formula, case, functional, remark, ²⁹Si isotropic hf coupling (Axx + Ayy + Azz)/3 [MHz], anisotropic ²⁹Si hyperfine constant b (A∥ = a + 2b) [MHz]
diamond cubic elemental silicon, "Cr_i–B_Si complex, charge +1, spin 2, about Cs symmetry, nucleus: Si with 4 Si at 2.35 to 2.45 Å and 1 Cr at 2.50 Å, 2.5 Å from the atom with the most spin", r2SCAN on HSE06 geometries, the isotropic part lacks core polarization, 4.73, 1.52